DFT results

| formula | symmetry | case | theory | remark | result |
|---|---|---|---|---|---|
| β-Si3N4 | P63/m | Nb on Si's site, charge +1 | DFT-r2SCAN | - | on-site force constant of Nb (softest direction) 32.5 eV/Å²; on-site force constant of Nb (intermediate direction) 39.9 eV/Å²; on-site force constant of Nb (stiffest direction) 48.2 eV/Å² |
| wurtzite gallium nitride | - | Nb substituting for Ga (Nb<sub>Ga</sub>), charge state +2 | DFT-HSE06 | from a small supercell, whose images affect the defect strongly | on-site force constant of Nb (softest direction) 32.8 eV/Å²; on-site force constant of Nb (intermediate direction) 37.3 eV/Å²; on-site force constant of Nb (stiffest direction) 37.3 eV/Å² |
| 3C-SiC | F-43m | Nb on C's site, charge +1, Nb relaxed off the site | DFT-HSE06 | from a small supercell, whose images affect the defect strongly | on-site force constant of Nb (softest direction) 16.7 eV/Å²; on-site force constant of Nb (intermediate direction) 34.2 eV/Å²; on-site force constant of Nb (stiffest direction) 34.2 eV/Å² |
| rocksalt magnesium oxide | - | Nb substituting for Mg (Nb<sub>Mg</sub>), charge state +3 | DFT-r2SCAN | - | on-site force constant of Nb (in any direction) 32.9 eV/Å² |